Computed values

HSE06 run on AgGaSe2 [Ibam] (remark: doubtful: it relaxed to a cell whose proportions differ from the given one's by over 8%) finished: computed Eg^dir = 2.432 eV, harmonic mean of the directional hole effective masses = 1.242 m0 [lab value: AgGaSe2 (I-42d): band gap = 1.8 eV]
SCAN run on Cd2Nb2O7 [C2/m], on the lattice of Ca2Nb2O7 finished: computed Eg^dir = 3.737 eV